DFT results

1. orthorhombic PaON [Pnma, orthorhombic]: HSE06 calculated band-gap energy 3.18 eV
2. tetragonal PdPu2N2 [I4/mmm, tetragonal]: HSE06 calculated band-gap energy 0.00 eV